1. zinc-blende indium arsenide, Br at the As position, charge +2: GGA-PBEsol (remark: the host's gap nearly or wholly closes in this functional) harmonic bromine–indium stretch constant for the 4 closest indium atoms 0.4 eV/Å²